| crystal | symmetry | case | theory | remark | result |
|---|---|---|---|---|---|
| orthorhombic Ag5AuCaLa2 | #38 | - | PET-OMat-S (machine-learned potential) | - | bulk modulus B 48 GPa |
| orthorhombic Hf3Pt2Sc | #26 | - | r2SCAN | - | ΔE_f -0.9 eV atom⁻¹ |
| rhombohedral Hg2MgTe4Zn | #160 | Bi_Te (next to 3 Hg and 1 Zn), site fraction 1/16 | rMS-RPBEl | doubtful: the moment doesn't fit the electron count, so bands are partly filled on this k-mesh | net spin magnetisation per cell 0.556 μB; maximum local spin moment 0.097 μB |
| BaAgSbSe3 | P21/m | (010) surface, 6.3 Å film | HLE17 | - | E_vac − E_VBM 5.6 eV |